Simulation summary

We ran binary-encounter-Bethe (BEB) theory on G0W0 levels//ωB97X-D3(BJ) on gaseous SiCl2(NEt2) (name: dichloro(diethylamido)silicon) (remark: not checked against measurements) and found that its total electron-impact ionization cross section at 8 eV is 0.00298 Å², its total electron-impact ionization cross section at 10 eV is 0.308 Å², its total electron-impact ionization cross section at 12 eV is 0.857 Å², its total electron-impact ionization cross section at 15 eV is 3.34 Å², its total electron-impact ionization cross section at 20 eV is 8.88 Å² and its total electron-impact ionization cross section at 30 eV is 16.7 Å². We ran binary-encounter-Bethe (BEB) theory on G0W0 levels//ωB97X-D3(BJ) on gaseous V(NMe2) (name: (dimethylamido)vanadium) (remark: not checked against measurements) and found that its total electron-impact ionization cross section at 8 eV is 0.432 Å², its total electron-impact ionization cross section at 10 eV is 1.47 Å², its total electron-impact ionization cross section at 12 eV is 2.50 Å², its total electron-impact ionization cross section at 15 eV is 4.11 Å², its total electron-impact ionization cross section at 20 eV is 7.06 Å² and its total electron-impact ionization cross section at 30 eV is 10.9 Å². We ran binary-encounter-Bethe (BEB) theory on G0W0 levels//ωB97X-D3(BJ) on gaseous GeMe2(NMe2) (name: (dimethylamido)dimethylgermanium) (remark: not checked against measurements) and found that its total electron-impact ionization cross section at 8 eV is 0.192 Å², its total electron-impact ionization cross section at 10 eV is 0.732 Å², its total electron-impact ionization cross section at 12 eV is 1.59 Å², its total electron-impact ionization cross section at 15 eV is 3.48 Å², its total electron-impact ionization cross section at 20 eV is 7.92 Å² and its total electron-impact ionization cross section at 30 eV is 14.1 Å². When gaseous In(NH3) (name: ammineindium) is calculated with binary-encounter-Bethe (BEB) theory on G0W0 levels//ωB97X-D3(BJ) (remark: not checked against measurements), the total electron-impact ionization cross section at 8 eV is 2.19 Å², the total electron-impact ionization cross section at 10 eV is 3.14 Å², the total electron-impact ionization cross section at 12 eV is 4.06 Å², the total electron-impact ionization cross section at 15 eV is 5.17 Å², the total electron-impact ionization cross section at 20 eV is 6.53 Å² and the total electron-impact ionization cross section at 30 eV is 8.26 Å². We ran binary-encounter-Bethe (BEB) theory on Hartree-Fock orbitals with an ωB97M-V threshold on gaseous Ti(C5Me5)(OMe)2 (name: dimethoxo(pentamethylcyclopentadienyl)titanium) (remark: not checked against measurements) and found that its total electron-impact ionization cross section at 8 eV is 0.158 Å², its total electron-impact ionization cross section at 10 eV is 0.960 Å², its total electron-impact ionization cross section at 12 eV is 2.02 Å² and its total electron-impact ionization cross section at 15 eV is 4.60 Å². We ran binary-encounter-Bethe (BEB) theory on G0W0 levels//ωB97X-D3(BJ) on gaseous Si(NMe2)3 (name: tris(dimethylamido)silicon) (remark: not checked against measurements) and found that its total electron-impact ionization cross section at 8 eV is 0.275 Å², its total electron-impact ionization cross section at 10 eV is 1.24 Å², its total electron-impact ionization cross section at 12 eV is 2.49 Å², its total electron-impact ionization cross section at 15 eV is 5.22 Å², its total electron-impact ionization cross section at 20 eV is 11.7 Å² and its total electron-impact ionization cross section at 30 eV is 21.1 Å². We ran binary-encounter-Bethe (BEB) theory on G0W0 levels//ωB97X-D3(BJ) on gaseous Ga(tBu)2 (name: bis(tert-butyl)gallium) (remark: not checked against measurements) and found that its total electron-impact ionization cross section at 8 eV is 0.270 Å², its total electron-impact ionization cross section at 10 eV is 0.961 Å², its total electron-impact ionization cross section at 12 eV is 1.79 Å², its total electron-impact ionization cross section at 15 eV is 4.64 Å², its total electron-impact ionization cross section at 20 eV is 11.0 Å² and its total electron-impact ionization cross section at 30 eV is 19.9 Å². We ran binary-encounter-Bethe (BEB) theory on Hartree-Fock orbitals with an ωB97M-V threshold on gaseous Ru(OMe) (name: methoxoruthenium) (remark: not checked against measurements) and found that its total electron-impact ionization cross section at 8 eV is 0.0768 Å², its total electron-impact ionization cross section at 10 eV is 0.553 Å² and its total electron-impact ionization cross section at 12 eV is 1.32 Å². We ran binary-encounter-Bethe (BEB) theory on Hartree-Fock orbitals with an ωB97M-V threshold on gaseous As(NMe2)3 (name: tris(dimethylamino)arsine) (remark: not checked against measurements) and found that its total electron-impact ionization cross section at 8 eV is 0.0645 Å². We ran binary-encounter-Bethe (BEB) theory on G0W0 levels//ωB97X-D3(BJ) on gaseous Te(NMe2)2 (name: bis(dimethylamido)tellurium) (remark: not checked against measurements) and found that its total electron-impact ionization cross section at 8 eV is 0.0439 Å², its total electron-impact ionization cross section at 10 eV is 1.17 Å², its total electron-impact ionization cross section at 12 eV is 2.54 Å², its total electron-impact ionization cross section at 15 eV is 4.96 Å², its total electron-impact ionization cross section at 20 eV is 10.0 Å² and its total electron-impact ionization cross section at 30 eV is 17.0 Å². When gaseous ScCp2 (name: bis(cyclopentadienyl)scandium) is calculated with binary-encounter-Bethe (BEB) theory on G0W0 levels//ωB97X-D3(BJ) (remark: not checked against measurements), the total electron-impact ionization cross section at 8 eV is 0.638 Å², the total electron-impact ionization cross section at 10 eV is 2.00 Å², the total electron-impact ionization cross section at 12 eV is 3.76 Å², the total electron-impact ionization cross section at 15 eV is 7.20 Å², the total electron-impact ionization cross section at 20 eV is 13.2 Å² and the total electron-impact ionization cross section at 30 eV is 21.7 Å². We ran binary-encounter-Bethe (BEB) theory on Hartree-Fock orbitals with an ωB97M-V threshold on gaseous TiCl(NMe2)2 (name: chlorobis(dimethylamido)titanium) (remark: not checked against measurements) and found that its total electron-impact ionization cross section at 8 eV is 0.0967 Å² and its total electron-impact ionization cross section at 10 eV is 0.362 Å².